Simulation summary

MgZnO2 [R-3m]
functional: DFT-PBEsol
structural energy difference relative to the Pna21 form: -0.29 meV atom⁻¹

cubic perovskite CdTiO3
functional: MACE-MPA-0 (machine-learned potential)
structural energy difference relative to the Pna21 form: 149.0 meV atom⁻¹